Computed values

At the r²SCAN level, a H interstitial defect in cubic zinc telluride (in the q = -1 charge state) (remark: rough, as an atom is too loosely held to be harmonic) shows a stretching force constant between H and Zn (the 2 nearest Zn) of 3.8 eV/Å², a stretching force constant between H and Zn (the 3rd to 4th nearest Zn) of -0.1 eV/Å², a stretching force constant between H and Te (the 4 nearest Te) of 1.0 eV/Å², a stretching force constant between H and Te (the 5th nearest Te) of 0.3 eV/Å² and a stretching force constant between H and Te (the 6th nearest Te) of 1.3 eV/Å².